r2SCAN on HSE06 geometries run on diamond cubic Si, Fe–Zn complex (Fe_i–Zn_Si), charge -1, spin 3/2, about C3v symmetry, nucleus: Si with 4 Si at 2.34 to 2.36 Å, 4.8 Å from the atom with the most spin, mean of 3 alike finished: site spin magnetisation (Voronoi-cell integration) = 0.011 electrons
HSE06 on r2SCAN geometries run on amorphous InGaZnO4 with a low mass density of 4.75 g cm⁻³, O atom (bonded to 1 In, 1 Ga and 1 Zn; 2.90 Å from the defect) at an O vacancy (charge 0; the missing O was bonded to 1 In and 2 Ga; nearest metals Ga at 1.5 Å, In at 1.9 Å, Ga at 2.7 Å, Zn at 3.2 Å and Zn at 3.3 Å) (remark: such values missed their lab check; a learned potential made the glass) finished: ¹⁷O quadrupole coupling constant (C_Q) = 5.56 MHz
DFT (r2SCAN) run on F at the Ru(0001)/TiN(111) coincidence interface with Ti-terminated TiN, areal solute density 1/1.01 nm⁻², commensurate 16:13 surface cells, θ = 13.9°, ε(TiN) = 0.3%, 0.3% (remark: not checked against measurements; an idealized interface, with no sites tried inside the TiN; the conductor would break within itself first) finished: surface segregation energy, substitutional solute in bulk Ru to the TiN fracture surface, negative if bound = -7.30 eV
a mean-field microkinetic model on r2SCAN+rVV10//rev-vdW-DF2 (worse than guessing on published processes) run on thermal-mode ALD Mo on Mo(110) (precursor: MoOCl4, co-reactant: Al(CH3)3), doses: 10 Pa for 2 s then 100 Pa for 10 s, with 5 s purges (remark: this model missed its lab check; saturation is unsure, as dense layers rebuild the surface; no growth of Mo, with solid MoO2 favoured; that may be false, as this functional puts deposition too far uphill) finished: net Mo deposition per ALD cycle at 200 °C = 0.00 atoms/nm², net Mo deposition per ALD cycle at 300 °C = 0.00 atoms/nm², net Mo deposition per ALD cycle at 400 °C = 0.00 atoms/nm²